DFT results

CSi<sub>6</sub>Sn<sub>3</sub> (space group Imm2) ((001)-plane biaxial strain: +2%) was studied in PBEsol, where its largest C–ligand distance in the first coordination shell equals 2.314 Å and its perpendicular strain ε<sub>⊥</sub> along the (001) normal equals -1.780 %.

Within r2SCAN, Mg2C3 (space group Pnnm) is found to have a largest C–ligand distance in the first coordination shell of 1.323 Å.

silver(I) dicyanamide (AgC<sub>2</sub>N<sub>3</sub>) (space group Pnma) (uniaxially strained by -3% along [001]) was studied in r2SCAN, where its largest C–ligand distance in the first coordination shell equals 1.288 Å and its mean transverse normal strain equals 1.087 %.

Al4CO4 (space group Cmc21) (+0.5% biaxial strain in the (001) plane) was studied in r2SCAN, where its largest C–ligand distance in the first coordination shell equals 1.959 Å and its perpendicular strain ε<sub>⊥</sub> along the (001) normal equals -0.429 %.